1. SrPbBr3Cl (Pmm2, #25): AM05 (remark: doubtful: the cell and its end members may not have kept one structure) ΔE_mix vs. P4/mmm SrPbCl4 and P4/mmm SrPbBr4 5.260 meV/atom